Simulation summary

Compound, Space group, Theory, Bare plasma frequency ω_pl [eV], r.m.s. Fermi speed [×10⁵ m/s], Electrical resistivity times electron MFP [×10⁻¹⁶ Ω m²], "ħω_p,min [eV]", Highest plasma frequency ω_p in any direction [eV], ρ × λ (best axis) [×10⁻¹⁶ Ω m²]
cementite (Fe3C), Pnma, r²SCAN, 3.38, 2.72, 14.5, 3.32, 3.46, 12.8